DFT results

Q: What does HISS give for a neutral Ag vacancy (site 6 of 8) in Ag8CuIn3 in P3m1 (48-atom cell) (remark: doubtful: the cells may differ in a second way, such as a distortion that only some of them made, so their differences needn't come from the stated change)?
A: The density of states within about 0.4 eV of the Fermi level is 0.245 states/eV per atom.

In experiments on BaO (Fm-3m), the electron affinity is 1.3 eV.
Q: What does PBEsol give for the (10-10) NiAs-type BaO surface (16.2 Å thin film)?
A: The electron affinity is 0.8 eV.